DFT results

Formula, Case, Functional, Remark, "Surface segregation energy from a substitutional site in bulk Mo, solute at its most stable site on either fracture surface (negative if bound) [eV]"
sigma-9 (114)[1-10] symmetric tilt grain boundary in bcc Mo containing Br, 1 solute atom per 0.84 nm², DFT-r2SCAN, not checked against measurements, -6.69